Formula & Space group & System & Method & Remark & Result \\
\hline
TiN(001)/m-HfO$_{2}$(010)/TiN(001) stack with 3.7 extra O atoms per nm² & - & Ti atom (bonded to 1 H at 1.97 Å and 5 N at 2.02 to 2.17 Å; bonded to the added H; 4.1 Å into the electrode from the electrode's other outer plane) at interstitial H (2.7 Å into the electrode from the electrode's outer plane) in a stack & LAK ΔSCF on r²SCAN geometries & atoms' shifts narrowly missed their lab check; one small model of the interface & Ti 2p core-level shift relative to the same atom in the defect-free structure -0.19 eV \\
monoclinic HfO$_{2}$ & P2$_{1}$/c & strontium–titanium complex (SrHf–TiHf), charge -2, atom: Ti with 6 O at 1.77 to 2.19 Å, part of the defect & PBEsol ΔSCF on r²SCAN geometries & such values missed their lab check, which had only other elements & Ti 2p core-level binding energy shift relative to substitutional Ti on the Hf site in charge state 0 -0.60 eV \\